DFT (PBEsol) gives PtLi<sub>2</sub>NaH<sub>3</sub> (space group P4/mmm) a ΔE<sub>f</sub> of -0.41 eV/atom.